orthorhombic palladium monosilicide | r2SCAN | density: 7.56 g/cm³ | energy above competing phases: 2 meV/atom | cohesive energy: 4.89 eV/atom | states at Fermi level: 0.25 per eV per atom; vs lab value: density 7.69 g/cm³